DFT results

Ru2PdSi2 (P4/mbm) was studied in HSE06, where its formation energy equals -0.6 eV/atom.

InGa5P3As3 (P3m1) was studied in r²SCAN, where its formation energy equals -0.4 eV/atom.

trigonal VPtS2Se2 (P3m1) was studied in HSE06+D3(BJ) (remark: doubtful: it includes the strain energy of another functional's geometry), where its formation energy equals -0.7 eV/atom.

Within PBEsol, monoclinic CuB2O4 (C2/c) (remark: not the ground state) is found to have a formation energy of -1.9 eV/atom.

ScYIr4 (F-43m) was studied in HSE06, where its formation energy equals -0.9 eV/atom.

trigonal SiBiSe3 (P-31m) was studied in r²SCAN+D3(BJ), where its formation energy equals -0.5 eV/atom.

Within LDA, orthorhombic Ge3Al5 (Cmmm) is found to have a formation energy of 0.1 eV/atom.

Within mBEEF, CaRu3SnGe (P-6m2) (remark: doubtful: it includes the strain energy of another functional's geometry) is found to have a formation energy of -0.2 eV/atom.